Simulation summary

Compound; Symmetry; Case; Method; Theoretical E_g [eV]
K1 Na1 O6 Ta2; P4/mmm; -; DFT-PBEsol; 2.10
O4 Sc1 Ta1; Cmmm; ε_biax = -1.2% in the (001) plane; PBE0; 4.85